Simulation summary

methane in I-43m, at 1 GPa; non-SCC DFTB+LJ (tight binding); calculated minimum direct band gap: 20.05 eV
CClN in Pmmn, at 4.5 GPa; PBEsol+D3(BJ); calculated minimum direct band gap: 5.263 eV
YAuSi in P63/mmc; hybrid DFT (HSE06); bulk modulus K: 105 GPa
Ni2CoPb in F-43m; SevenNet-0 (machine-learned potential); stiffness matrix element C11: 131.4 GPa; stiffness matrix element C12: 149.8 GPa; stiffness matrix element C44: 25.41 GPa
LiAlTiSe4 in I-4; CAM-B3LYP; energy at which optical absorption first reaches 10 per micrometre: 5.678 eV; optical reflectivity at a wavelength of 589 nm: 12.64 %; n at 589 nm: 2.103; 589 nm extinction coefficient: 0.000; n at 193 nm: 2.882; 193 nm extinction coefficient: 0.867
RuCo4Cu3 in Pmmm; DFT (PBEsol); volume per atom: 11.2 Å^3/atom
Mg2ZrVN4 in P2/m; SevenNet-0 (machine-learned potential); VRH shear modulus G: 78.21 GPa; Young's modulus E in the Hill approximation: 208.1 GPa; polycrystalline Poisson's ratio ν (Hill average): 0.330; vL (polycrystal): 8.026 km/s; polycrystalline transverse sound velocity: 4.039 km/s; elastic Debye temperature θD: 612.2 K
Mo2VReTe8 in Imm2, +2% biaxial strain in the (010) plane; rev-vdW-DF2 (remark: doubtful: the gap is so narrow that the bands may be inverted); harmonic mean of the directional hole effective masses: 1.297 m_0
TiSn3S4Te4 in C2; DFT (PBEsol); formation enthalpy: -0.44 eV atom⁻¹
Ti6O in P-31c, -1% biaxial strain in the (0001) plane; SevenNet-0 (machine-learned potential); E_strained − E_unstrained: 1.566 meV per atom; mean in-plane stress (negative in compression): -1.687 GPa
Cd2SnSSe2 in P-3m1; DFT (LDA); DOS near EF (about ±0.2 eV): 0.122 states/eV per atom
gadolinium copper oxide in I4/mmm, at 8 GPa; DFT (PBEsol); relative volume change: -4.643 %
Ta3Ni in Pm-3n, on the lattice of Ta3Pd; EAM (force field); bulk modulus K: 116 GPa
Sr2Pd3ZnGe4 in P-4m2, -0.5% uniaxial strain along [001]; BEEF-vdW; DOS near EF (about ±0.2 eV): 0.447 states/eV per atom
calcium pyroselenite in C2/c; vdW-DF (remark: doubtful); average electron effective mass: 1.73 m_0
NbMo3Se7Te in P3m1; r2SCAN+D3(BJ); DOS near EF (about ±0.4 eV): 0.254 states/eV per atom